{"compound": "non-crystalline HfO2 layer over a non-crystalline InGa3Zn2O8 underlayer", "system": "In atom (bonded to 4 O at 2.02 to 2.15 Å; 2.9 Å from the defect's centre; 2.5 Å into the amorphous InGa3Zn2O8 from the interface) at an O vacancy with added N (charge +4; spin moment 1 μB; at the interface) in a stack", "method": "PBEsol ΔSCF on HSE06 geometries", "remark": "atoms' shifts narrowly missed their lab check; one small model of the interface; includes a wider rearrangement of the stack; atoms move off their sites", "initial-state component of the In 3d CLS vs. the same atom in the defect-free cell [eV]": 0.64, "final-state contribution to the In 3d core-level shift relative to the same atom without the defect [eV]": 0.02}